Se$_4$SnZr (space group C2/m, No. 12), two-dimensional crystal, 1 monolayer by LDA (VWN) → density of states within about 0.2 eV of the Fermi energy 0.217 states/eV per atom
ZrTi2 (space group P-6m2), Mo substituting for Zr, 1 in 12 by r²SCAN → density of states within about 0.4 eV of the Fermi energy 1.104 states/eV per atom